Computed values

Compound & Symmetry & Method & Remark & Formation energy per atom [eV per atom] \\
\hline
ordered Mo0.4W0.6C & Amm2, no. 38 & vdW-DF3-opt1 & doubtful: it includes the strain energy of another functional's geometry & -0.24 \\
NaRb2TeF & P4/mmm & PBEsol+D3 & - & -1.77 \\
AuAlSe2 & P4_2/m, no. 84 & DFT (LDA) & - & -0.46 \\
NiGaP & F-43m & RPA@r2SCAN & - & -0.27 \\
LuTlSSe & P-6m2, no. 187 & DFT-r2SCAN & - & -1.62 \\
barium orthostannate & Pbam, no. 55 & DFT (LDA) & doubtful: it includes the strain energy of another functional's geometry & -2.63 \\
Ag4HClBr2 & P2/m, no. 10 & DFT-PBEsol & - & -0.23 \\
CsLiSe & P42/mmc & DFT-HSE06 & - & -0.83 \\
elpasolite Cs2NaLuBr6 & Fm-3m, no. 225 & PBEsol+D3 & doubtful: it includes the strain energy of another functional's geometry & -2.11 \\
ordered Ga0.125Al0.875P & P3m1, no. 156 & DFT-PBEsol & - & -0.55 \\
VSiSb & P4/nmm & DFT-HSE06 & doubtful: it includes the strain energy of another functional's geometry & -0.38 \\
PdNb2S6 & C2/m, no. 12 & r2SCAN+rVV10 & - & -1.05 \\
BaCdOPo & P6_3mc, no. 186 & DFT-r2SCAN & - & -1.62 \\
CaLaInSn & F-43m & DFT-HSE06 & - & -0.61 \\
Zr2TiGa & P4/mmm, no. 123 & SevenNet-l3i5 (machine-learned potential) & - & -0.32 \\
K2Pt3Te4 & Fmmm, no. 69 & DFT-r2SCAN & - & -0.68 \\